Computed values

[SG4] CuKS (space group P6̄m2, #187): electron effective mass = 0.14 electron masses
[DFT-LDA] BiLaRb₂TeS₃ (space group Pm, #6) (remark: doubtful): electron effective mass = 0.25 electron masses
[vdW-DF3-opt2] Hf2SnS3Se3 (space group R3) (remark: doubtful: the gap is so narrow that the bands may be inverted): electron effective mass = 0.57 electron masses
[mTASK] Pb₂MgS₂Se (space group Immm, #71): electron effective mass = 0.29 electron masses